| Formula | Space group | Case | Theory | Remark | Result |
|---|---|---|---|---|---|
| ScLaPt2Al2 | No. 164 | - | GGA-PBEsol | without LO-TO splitting | ω_max(Γ) 331 cm⁻¹ |
| BeOsGe | No. 107 | - | N12 | without LO-TO splitting | ω_max(Γ) 498 cm⁻¹ |
| RbLiMgO2 | C2/m | - | HSE | - | mean distance d_avg of the 18 nearest atoms from the Rb site 3.230 Å |
| InAl4P3As2 | Imm2 | -3.6% biaxial strain in the (001) plane | GFN1-xTB (tight binding) | - | cell volume per atom 21.5 Å3/atom |
| LiCaCoH6 | No. 216 | +1% biaxial strain in the (110) plane | DFT-LDA | - | strain energy per atom 0.432 meV per atom; mean in-plane stress (negative in compression) 1.053 GPa |
| TiCrRu2Ir4 | P4/mmm | - | GGA-PBEsol | - | average DOS within approximately ±0.4 eV of the Fermi level 0.828 states/eV per atom; isotropic shear modulus μ (Hill approximation) 190.7 GPa; Young's modulus E in the Hill approximation 479.6 GPa; elastic constant C11 627.5 GPa; elastic constant C12 112.7 GPa; elastic constant C13 247.3 GPa |
| RhPt | No. 221 | - | RPA@PBEsol | doubtful: it includes the strain energy of another functional's geometry | heat of formation 0.17 eV per atom |
| Sr2CoZnO2Se2 | No. 156 | -1.5% uniaxial strain along [11-20] | HSE | not the ground state | mean lateral strain ε_lat 0.477 % |
| NaLaSeS | No. 12 | - | r²SCAN | - | static ε_r 14.1 |
| In6Al2N5As3 | No. 8 | - | GGA-PBEsol | - | cell volume per atom 17.8 Å3/atom |
| SrMg3S4 | No. 65 | - | BEEF-vdW | - | softest optical mode frequency at q = 0 (negative if unstable) 79.38 cm⁻¹ |
| CsRbK2Se2 | P4mm | - | GGA-PBEsol | - | softest optical mode frequency at q = 0 (negative if unstable) 35.71 cm⁻¹; orientationally averaged electronic relative permittivity ε_r,∞ 3.836; directionally averaged long-wavelength refractive index 1.958; birefringence (n_e − n_o) 0.041 |
| Sn3Ge3S2Se2Te2 | No. 8 | - | MACE-MPA-0 (machine-learned potential) | - | bulk modulus K 27 GPa |
| LiMgLaPd2 | No. 119 | - | PET-OMAD-S (machine-learned potential) | - | elastic constant C11 48.88 GPa; elastic constant C12 86.06 GPa; elastic constant C13 36.29 GPa; elastic constant C33 124.1 GPa; elastic constant C44 18.85 GPa |
| CrB3 | R-3m | - | r²SCAN | without LO-TO splitting | ω_max(Γ) 1012 cm⁻¹ |
| BaSO3 | No. 11 | on the lattice of BaSeO3 | HSE | - | computed band gap 5.91 eV |
| Cr3N2 | No. 166 | -1.6% uniaxial strain along [1-100] | r²SCAN | - | cell volume per atom 8.6 Å3/atom |
| CdZn4O5 | No. 119 | - | r²SCAN | - | isotropic shear modulus μ (Hill approximation) 32.49 GPa; Young's modulus E in the Hill approximation 90.50 GPa; elastic constant C11 203.8 GPa; elastic constant C12 85.06 GPa; elastic constant C13 130.1 GPa |
| MgVI4 | No. 166 | - | r2SCAN+SOC | - | magnetic moment 0.50 μB/atom |
| MoCo3 | Pmmn | - | optPBE-vdW | - | magnetic moment 0.35 μB/atom |
| SrMgO2 | No. 152 | - | PBEsol+D3 | - | elastic constant C13 60.07 GPa; elastic constant C33 144.5 GPa; elastic constant C44 33.96 GPa; Poisson's ratio from the Hill-averaged bulk and shear moduli 0.331; longitudinal sound velocity v_l (polycrystalline) 6.059 km/s; S-wave velocity of the polycrystalline material 3.045 km/s |
| Co7Al | Fm-3m | +0.75% uniaxial strain along [001] | r²SCAN | - | ρ 8.200 g cm⁻³; mean nearest-neighbour distance 2.497 Å; shortest Al–neighbor distance in the first coordination shell 2.497 Å; longest Al–neighbour distance in the first coordination sphere 2.510 Å; mean lateral strain ε_lat -0.337 % |
| HfW2O8 | No. 164 | +1.6% biaxial strain in the (0001) plane | r2SCAN+D3(BJ)-ATM+SOC | - | cell volume per atom 15.7 Å3/atom |
| Ta2RuNi | No. 123 | - | BEEF-vdW | - | heat of formation -0.22 eV per atom |
| Zr2VB4 | Immm | +2.4% biaxial strain in the (001) plane, other dimensions held | r²SCAN | without LO-TO splitting | ω_max(Γ) 847 cm⁻¹ |
| K2Au2I3Cl | No. 8 | - | HSE | doubtful: it includes the strain energy of another functional's geometry | heat of formation -1.00 eV per atom |
| Mn2Co | No. 164 | - | GGA-PBEsol | doubtful | softest optical mode frequency at q = 0 (negative if unstable) 196.6 cm⁻¹ |
| V2Sn | No. 139 | -1% biaxial strain in the (100) plane | GGA-PBEsol | - | cell volume per atom 15.2 Å3/atom |
| NiSi2P3 | No. 44 | +3% uniaxial strain along [100] | HSE | without LO-TO splitting | ω_max(Γ) 526 cm⁻¹ |
| hexagonal ZrO | No. 189 | - | LDA (VWN) | - | average DOS within approximately ±0.2 eV of the Fermi level 0.058 states/eV per atom |
| Rb2NbSeCl5 | I4mm | - | GGA-PBEsol | - | orientationally averaged electronic relative permittivity ε_r,∞ 3.786; directionally averaged long-wavelength refractive index 1.946 |
| Mg3HgSe2Te2 | No. 156 | - | GGA-PBEsol | - | computed band gap 0.63 eV |